First-principles data

Crystal & Space group & Case & Theory & Strong-absorption onset (α = 10 μm⁻¹) [eV] & R at 589 nm [%] & Real part of the complex refractive index at 589 nm & Extinction coefficient k at 589 nm & Real part of the complex refractive index at 193 nm & Extinction coefficient k at 193 nm \\
\hline
tetragonal Rb$_2$CuAuC$_4$ & P4/mmm & superlattice period 1 + 1 & HSE06 & 3.260 & 11.38 & 2.018 & 0.000 & 1.336 & 0.616 \\
tetragonal InBiV$_2$O$_8$ & I-4 & superlattice period 1 + 1 & mBJ & 2.854 & 19.29 & 2.566 & 0.000 & 2.500 & 1.289 \\
tetragonal GeSeS & P-4m2 & superlattice period 2 + 2 & HSEsol & 3.592 & 20.59 & 2.660 & 0.059 & 2.350 & 2.079 \\
tetragonal LiBSe$_2$ & I-42d & - & r²SCAN & 4.171 & 19.86 & 2.608 & 0.000 & 2.559 & 2.478 \\
tetragonal AgCuCdSnSe$_2$S$_2$ & P-4 & superlattice period 2 + 2 & HSE06 & 1.792 & 28.55 & 2.963 & 0.939 & 2.587 & 1.561 \\
orthorhombic InGaPSb & P222$_1$ & - & HSE12 & 1.914 & 34.40 & 3.736 & 0.591 & 1.348 & 2.712 \\
tetragonal LaKF$_4$ & P4/mmm & - & MS1 & 7.768 & 4.305 & 1.524 & 0.000 & 1.679 & 0.000 \\
trigonal ZnCdC$_2$N$_4$ & P-3m1 & superlattice period 3 + 3 & r²SCAN & 4.403 & 14.12 & 2.204 & 0.000 & 1.940 & 1.173 \\